Calculated properties

β-ZrF4(100) with one added ZrF4 unit, reaction Zr* + 4 F* + THF(g) → ZrF4(THF)(g) at the added Zr atom (originally bonded to 6 F), 1.54 nm² cell by ωB97M-V//r²SCAN+rVV10 (remark: not checked against measurements) → overall reaction energy per atom removed 1.01 eV
six-coordinate site of α-AlF3(01-12), reaction Al* + 3 F* + 3 H(Me2amd)(g) → Al vacancy + Al(Me2amd)3(g) + 3 HF(g) (Me2amd = N,N'-dimethylacetamidinate) at a top Al atom (originally bonded to 6 F), surface unit cell of 1.92 nm² by ωB97M-V//r²SCAN+rVV10 (remark: r2SCAN+rVV10 missed its lab check on which materials etch) → overall reaction energy per atom removed 6.47 eV